Simulation summary

Task: estimate the PBEsol result for InGa2N3 in Cm (-1.5% biaxial strain in the (001) plane).
Answer: me* 0.10 m₀

Task: estimate the optB88-vdW result for a sheet of WMoSe4 (lattice parameters set to WMoS4 values).
Answer: me* 0.61 m₀